At the r2SCAN+rVV10 level, the etch step (*O)3SiF + Cl2(g) → (*O)2SiClF + *OCl (Cl2 breaking the Si-O back bond) on amorphous SiO2 with a surface OH concentration of 4.1 × 10¹⁴ cm⁻² (at the silicon atom that originally has one 1.59 Å Si-F bond and 1.60, 1.63 and 1.63 Å Si-O bonds, losing the 1.63 Å bond, 1.45 nm² per cell) (remark: its electronic state is in doubt; one patch of a glass that a learned potential made; one site of one small amorphous model; the reference surface relaxed to a lower form; the surface is metastable, as it has a lower form; charges from the smooth valence density) shows a net atomic charge of the reacting Si in the TS from Bader analysis of 3.17 e and a net atomic charge of the reacting O in the TS from Bader analysis of -1.14 e.